Computed values

[r2SCAN+SOC] In2PSb (P1), S atom occupying a Sb lattice site (site 2 of 2), 1 in 9 (remark: doubtful: it includes the strain energy of another functional's geometry): ΔE_sub = -0.36 eV
[PBEsol] silver indium telluride (AgInTe2) (Pna2_1), Cd atom occupying an In lattice site, 1 in 8: ΔE_sub = 0.34 eV
[optB88-vdW] AlAs (P42/mnm), Sb substituting for As, 1 in 16 (remark: doubtful: it includes the strain energy of another functional's geometry): ΔE_sub = 0.87 eV
[PBEsol] Hf2Ge (I4/mcm), Li atom occupying a Ge lattice site, 1 in 8: ΔE_sub = 3.11 eV
[PBEsol] orthorhombic strontium hafnate (Pnma), Ca atom occupying a Hf lattice site, 1 in 8: ΔE_sub = 7.56 eV
[HSE06] TiSi3TaC5 (P3m1), Mo atom occupying a Ta lattice site, 1 in 4 (remark: doubtful: it includes the strain energy of another functional's geometry): ΔE_sub = 1.02 eV
[optB88-vdW] Ni2Pt3Ti5Ge5 (C2), In atom occupying a Ge lattice site (site 1 of 3), 1 in 10 (remark: doubtful: it includes the strain energy of another functional's geometry): ΔE_sub = 1.35 eV
[r2SCAN+D3(BJ)-ATM+SOC] Sb2AsS2 (C2/m), Pt substituting for Sb (3-fold site), 1 in 12 (remark: doubtful: it includes the strain energy of another functional's geometry): ΔE_sub = 1.04 eV